First-principles data

[hybrid DFT (HSE06)] ordered Nb2MoSi0.5Ge1.5 in No. 38: formation enthalpy = -0.4 eV/atom
[BEEF-vdW] (100) Cu2In2Sb surface in No. 12, 12.8 Å slab (remark: doubtful: it includes the strain energy of another functional's geometry): specific surface energy = 0.4 J/m^2
[hybrid DFT (HSE06)] SrFe2O6 in No. 162: theoretical Eg = 2.4 eV
[DFT (r2SCAN)] La3Rh18GaSi11 in No. 5: density of states within about 0.4 eV of the Fermi energy = 0.351 states/eV per atom
[DFT (r2SCAN)] (010) Cu2HgSiSeTe3 surface in No. 8, 12.8 Å slab (remark: doubtful: the cells may differ in a second way, such as a distortion that only some of them made, so their differences needn't come from the stated change): conduction band minimum below the vacuum level = 4.7 eV
[HISS] CaMg2Rh in Cmcm: density of states within about 0.4 eV of the Fermi energy = 0.376 states/eV per atom
[rev-vdW-DF2] (100) orthorhombic nickel germanide surface in No. 62, 10.6 Å slab (remark: doubtful: it includes the strain energy of another functional's geometry): specific surface energy = 2.0 J/m^2
[DFT (PBEsol)] (11-20) Rh3Co4 surface in No. 160, 5.2 Å slab: electron work function = 4.7 eV
[DFT (r2SCAN)] (11-20) CaLaPTe surface in No. 160, 6.5 Å slab: ionisation energy = 3.8 eV
[DFT (PBEsol)] IrNi5 in No. 38: mean atomic volume = 11 A^3/atom
[hybrid DFT (HSE06)] Ag9Ge2O8I in No. 12, chlorine dopant on an oxygen site (site 3 of 3), 1 of 16 replaced: density of states within about 0.4 eV of the Fermi energy = 0.047 states/eV per atom
[r2SCAN+rVV10] Ba5Co5O14 in No. 164, fluorine dopant on an oxygen site (site 1 of 3), 1 of 14 replaced: net spin magnetic moment per cell = 10 μB, maximum local spin moment = 2.905 μB
[DFT (r2SCAN)] ordered Sn0.2Si0.8C in No. 156, antimony dopant on a silicon site (site 1 of 4), 1 of 16 replaced: a-axis length = 3.204 Å, c lattice constant = 13.16 Å, ⟨dNN⟩ (dopant site, 4-fold coordination) = 2.108 Å, volume change per atom = 2.416 %
[r2SCAN+SOC] Al6P2As3Sb in No. 6, silicon dopant on a phosphorus site (site 2 of 2), 1 of 8 replaced (remark: doubtful: it includes the strain energy of another functional's geometry): substitution energy = 2.5 eV
[SevenNet-0 (machine-learned potential)] KNaNb2O6 in P4/mmm: formation enthalpy = -2.4 eV/atom
[r2SCAN+SOC] (001) Ta2Mo2C3 surface in No. 12, 15.6 Å slab: electron work function = 3.9 eV
[r2SCAN+rVV10] rhombohedral sodium azide: theoretical Eg = 4.4 eV
[DFT (PBEsol)] (100) LaPtGa2Al surface in No. 44, 17.0 Å slab: density of states within about 0.2 eV of the Fermi energy = 0.581 states/eV per atom
[MS-B86bl] antimony tritelluride (Sb2Te3) in No. 43 (remark: doubtful: it relaxed to a cell whose proportions differ from the given one's by over 8%): theoretical minimum direct energy gap = 0.260 eV
[hybrid DFT (HSE06)] (10-10) Mg2PdGa3 surface in No. 194, 13.6 Å slab: theoretical Eg = 0.0 eV
[TM] Sr2Ag4BiSb3 in No. 21, arsenic dopant on an antimony site (4-fold site), 1 of 9 replaced (remark: doubtful): density of states within about 0.4 eV of the Fermi energy = 0.249 states/eV per atom
[MS-B86bl] RuFeAl2 in No. 225, germanium dopant on an aluminum site, 1 of 16 replaced (remark: doubtful: it includes the strain energy of another functional's geometry): substitution energy = -1.2 eV
[HSE06+BSE] ordered MoS0.5Se1.5 in No. 26, nanosheet, layer count 1: binding energy of the first direct exciton = 0.509 eV, energy of the lowest optically active exciton = 1.587 eV
[BEEF-vdW] (010) CaLa2HfO6 surface in No. 14, 6.0 Å slab: theoretical minimum direct energy gap = 2.909 eV